Q: What does LC-ωPBE-D3(BJ)/SMD//B3LYP-D4 give for the oxidation of the Ge–Si bond in the SiGe cluster model Ge(OH)3-SiH3 by HO2⁻ in water (reactants plus 3 explicit H2O, etchant conc. 1 M, multistep oxidative route) (remark: this method missed its lab check; ωB97M-V's barriers for Ge and SiGe are far above those from measured etch rates)?
A: The Gibbs energy barrier at 25 °C (largest rise from the reactants or any minimum reached first, even off the path) is 82.3 kJ/mol and the log10 of the Eyring rate per bond in s⁻¹ (25 °C, 1 mol/L of etchant) is -1.6.